{"formula": "alpha-PbO2-type GeO2", "sg": "Pbcn", "case": "(001) surface, 4.8 Å film", "xc": "HSE06@PBE", "ionization energy [eV]": 9.62}
{"formula": "GST-124", "sg": "R3m", "case": "nanosheet, 2 layers", "xc": "r²SCAN", "remark": "doubtful", "ionization energy [eV]": 4.19}
{"formula": "ordered In₀.₄Al₀.₆As(100) surface", "sg": "Imm2", "case": "8.3 Å film", "xc": "PBE0@PBE", "ionization energy [eV]": 5.95}
{"formula": "1T-stannic selenide", "case": "nanosheet, 4 layers", "xc": "r²SCAN", "ionization energy [eV]": 6.17}